Simulation summary

additional He atom in a-Ti35Si22N43, in one cell, at the most stable site, with nearby atoms N 2.35, Ti 2.42, N 2.45, N 2.46, Si 2.57, N 2.61, Ti 3.02, Ti 3.07 Å away by r²SCAN (remark: a most stable site has a host atom moved to another place, and a lower one may have been missed; a learned potential made the glass) => QTAIM charge on He -0.05 e, est. partial vol. of He 1.8 Å^3, largest displacement magnitude among host atoms (on N) 1.54 Å
elemental tantalum (Ta) [P42/mnm, tetragonal], He at an interstitial site, additional low-lying site, He in 4-fold Ta coordination, offset by 1.83 Å from the nearest unrelaxed Ta position by r²SCAN => net Bader charge of helium -0.20 e, QTAIM atomic basin volume of He 4.3 Å^3
RuSi [Pm-3m], He trapped at a vacancy of Ru, He next to 8 Si and 6 Ru by r²SCAN => net Bader charge of helium -0.12 e, QTAIM atomic basin volume of He 4.5 Å^3
tantalum heminitride (Ta2N) [P-31m, trigonal], He at an interstitial site, other low-energy He position, 4 Ta + 1 N coordination, distance to nearest ideal Ta site 1.72 Å by r²SCAN => net Bader charge of helium -0.18 e, QTAIM atomic basin volume of He 3.7 Å^3
amorphous GeSe, one He atom, at one cell's bottleneck, centred 2.5 Å from the nearest atom of the undisturbed glass, closest contact He to Se 2.78 Å, at the transition state by r2SCAN+rVV10 (remark: a learned potential made the glass) => QTAIM charge of He -0.04 e, maximum displacement d_max of any glass atom 0.31 Å, strain energy E_strain of the host glass 0.08 eV
iridium monosilicide (IrSi) [Pnma, orthorhombic], diffusion of interstitial He, helium kicking out lattice Si, top saddle of the [010] diffusion path, He next to 4 Si and 6 Ir, host Si pushed off their sites by r²SCAN => net Bader charge of helium -0.11 e, QTAIM atomic basin volume of He 4.3 Å^3
ZrN [Fm-3m], He trapped at a vacancy of Zr, He next to 6 N by r²SCAN => net Bader charge of helium -0.06 e, QTAIM atomic basin volume of He 5.8 Å^3